Simulation summary

Formula, Space group, Functional, Average of the 11 shortest interatomic distances from the Nb site [Å]
monoclinic HfNbAs4, Cm, DFT-PBEsol, 2.851